Computed values

Compound	Case	Method	Remark	Result
amorphous Si3N4, surface groups: 4.3 NH2/nm² + 4.3 NH/nm²	reaction Hf(NMe2)4 → HfC8H24N4* (in which the surface's N-Si bond parts; Hf(NMe2)4 = tetrakis(dimethylamido)hafnium), 1.16 nm² cell, gas at 10 Pa	transition-state theory on HSE06-D3(BJ)//r²SCAN+rVV10	r2SCAN+rVV10 missed its lab check on sticking probabilities; its edge-sharing tetrahedra may be unusually reactive; one patch of a glass that a learned potential made; the adsorbed molecule has a nearly broken bond; the slab has a lower form; with estimated vibrations	log10 of the rate constant from the adsorbed state in s⁻¹ at 250 °C 0.8
amorphous SiO2 with 4.1 OH per nm²	reaction [C2F3O2]* + MoCl5 → Cl* + [C2F3O2]MoCl4 at a full inhibitor layer of CF3COOH (bound by CF3COOH + OH* → C2O2F3* + H2O; 3.4 per nm²), less one molecule per cell,, 1.45 nm² cell, gas at 10 Pa	transition-state theory on optB88-vdW//r²SCAN+rVV10	not checked against measurements; one patch of a glass that a learned potential made; the slab has a lower form; with estimated vibrations	log10 of the rate constant from the adsorbed state in s⁻¹ at 400 °C -1.5